Sr$_2$Sn [Pnma] by G₀W₀@r2SCAN (with r2SCAN's spin-orbit coupling added) → minimum vertical band gap from one-shot GW with spin-orbit coupling 0.67 eV, calculated minimum direct gap minus fundamental gap from G0W0 with spin-orbit coupling 0.00 eV
Mg$_5$SeS$_4$ [R$\bar{3}$m] by G₀W₀@r2SCAN (with r2SCAN's spin-orbit coupling added) → minimum vertical band gap from one-shot GW with spin-orbit coupling 4.62 eV, calculated minimum direct gap minus fundamental gap from G0W0 with spin-orbit coupling 0.88 eV
Mg$_2$Al$_2$S$_5$ [P$\bar{3}$m1] by G₀W₀@r2SCAN → minimum vertical band gap from one-shot GW with spin-orbit coupling 4.04 eV, calculated minimum direct gap minus fundamental gap from G0W0 with spin-orbit coupling 0.16 eV
chalcopyrite silver indium telluride by G₀W₀@r2SCAN (with r2SCAN's spin-orbit coupling added) → minimum vertical band gap from one-shot GW with spin-orbit coupling 0.82 eV, calculated minimum direct gap minus fundamental gap from G0W0 with spin-orbit coupling 0.00 eV
InSnCl$_3$ [R$\bar{3}$] by G₀W₀@r2SCAN (with r2SCAN's spin-orbit coupling added) → minimum vertical band gap from one-shot GW with spin-orbit coupling 4.50 eV, calculated minimum direct gap minus fundamental gap from G0W0 with spin-orbit coupling 0.09 eV
In5As3Se3 [Pmm2] by G₀W₀@r2SCAN (with r2SCAN's spin-orbit coupling added) → minimum vertical band gap from one-shot GW with spin-orbit coupling 1.03 eV, calculated minimum direct gap minus fundamental gap from G0W0 with spin-orbit coupling 0.03 eV
zinc-blende gallium phosphide by G₀W₀@r2SCAN (with r2SCAN's spin-orbit coupling added) → minimum vertical band gap from one-shot GW with spin-orbit coupling 2.87 eV, calculated minimum direct gap minus fundamental gap from G0W0 with spin-orbit coupling 0.48 eV
LaRhS$_3$ [Pnma] by G₀W₀@r2SCAN (with r2SCAN's spin-orbit coupling added) → minimum vertical band gap from one-shot GW with spin-orbit coupling 1.46 eV, calculated minimum direct gap minus fundamental gap from G0W0 with spin-orbit coupling 0.07 eV